DFT results

* reaction cyclo[C(CH2CH3)CH2CH2CHCH]* → EtCpH* + H* on Ru(10-11), EtCpH: 1-ethylcyclopentadiene: rev-vdW-DF2 C-H separation at the saddle point for the dissociating bond 1.52 Å, imaginary frequency of the transition state (magnitude, rigid slab) 862 1/cm, net Bader charge on the adsorbate in the activated complex -0.42 e, zero-point energy correction to the forward activation energy -0.10 eV